Simulation summary

compound, space group, functional, result
Mg2SnGeP4, Pc, r2SCAN, mean atomic volume 23.6 A^3/atom
Ga1 O6 Sn1 Ta1, "P-1, #2", r2SCAN+rVV10, formation energy from the elements -2.47 eV atom⁻¹
Bi4 Se5, "C2/m, #12", r2SCAN+rVV10, mean atomic volume 30.1 A^3/atom
YMn2GeC, Cmcm, r2SCAN, calculated electronic band gap 0.00 eV